Calculated properties

[GGA-PBE] A-type yttrium oxide: lattice constant a = 3.670 Å, lattice constant c = 5.900 Å, density = 5.449 g/cm³, mean distance to the nearest neighbour = 2.281 Å, shortest distance between two atoms = 2.205 Å; vs expt.: Y2O3 (bcc, Ia-3): density = 5.03 g/cm³
[PBE+D3] 1T-SnSe2 in P-3m1, sheet, 2 layers: electron affinity = 5.32 eV; vs expt.: SnSe2 (P-3m1): electron affinity = 5.18 eV (n-type)
[GGA-PBE] VO2, (100) film, about 9 Å thick: lattice constant a = 2.843 Å, lattice constant b = 4.588 Å, mean distance to the nearest neighbour = 1.840 Å, height between the outermost atoms = 8.830 Å
[GGA-PBE] Fe3Al (triiron aluminide), (110) film, about 8 Å thick: magnetic moment = 1.68 μB per atom
[HSE] monoclinic ordered Sc0.5Al0.5N in Cm: theoretical band gap = 1.90 eV
[LAK] orthorhombic In3PAsSb in Imm2, (100) surface, 6.5 Å film: electron affinity = 4.38 eV
[GGA-PBEsol] hexagonal RhCo in P-6m2, (11-20) surface, 9.2 Å film: spin polarisation near the Fermi level = -37.00 %, largest spin moment on one atom = 2.104 μB
[r²SCAN] trigonal PtAuBiSn in P3m1: density of states within about 0.4 eV of the Fermi level = 0.435 states/eV per atom
[GGA-PBEsol] monoclinic ordered Mo0.5W0.5O2 in Pc: volume = 10.9 Å³ per atom
[GGA-PBE] Y2OTe2 in P-6m2, (11-20) surface, 4.0 Å film: theoretical band gap = 0.73 eV
[GGA-PBEsol] trigonal Mg3Li2Au in P-3m1, neutral Mg vacancy (8-fold site), 36-atom cell: mean outward shift of the defect site's first shell of neighbours = -0.397 Å, largest shift of a host atom = 0.543 Å
[TPSS] tetragonal Hf2N2O in I4/mmm, (101) surface, 3.7 Å film: ionization energy = 5.15 eV
[LDA] AgNiSn2 in P-3m1, (10-10) surface, 14.3 Å film (remark: doubtful: it includes the strain energy of another functional's geometry): surface energy = 1.08 J/m²
[GGA-PBE] TaSn2S3Se3, Te substituting for S (site 1 of 3) in a sheet, 1 in 9 (remark: doubtful): work function = 5.37 eV
[MACE-MPA-0 (machine-learned potential)] monoclinic Ge2SiN4 in Pm, O substituting for N (site 4 of 8), 1 in 16: substitution energy = -1.91 eV
[r²SCAN] orthorhombic NbPS in Immm, (001) surface, 18.0 Å film: surface energy = 1.34 J/m²
[GGA-PBEsol] monoclinic Ge2BiSbTe5 in Cm, (010) surface, 12.1 Å film: mean distance to the nearest neighbour = 2.809 Å, distance between the film's outermost nuclei = 9.815 Å, shortest distance between two atoms = 2.744 Å
[PET-OMat-S (machine-learned potential)] Fe6Co5Ni in Cmmm, (010) surface, 5.9 Å film: surface energy = 2.32 J/m²
[PET-OMat-S (machine-learned potential)] L10 PdPt: energy of mixing from Pt and Pd in the Fm-3m structure = -47.22 meV/atom
[HSE] trigonal ordered In0.5Ga0.5Sb in P3m1, (11-20) surface, 4.5 Å film: electron affinity = 3.55 eV
[GGA-PBE] tetragonal LaB5P in P4mm: volume = 12.2 Å³ per atom
[GGA-PBEsol] trigonal CoSO in P3m1, sheet, 2 layers (remark: doubtful): work function = 5.53 eV
[r²SCAN] Hf2ZrCN in R3m, (11-20) surface, 6.5 Å film: work function = 3.39 eV
[rVV10] MnCl3 in P3212, sheet, 2 layers (remark: not the ground state): ionization energy = 6.62 eV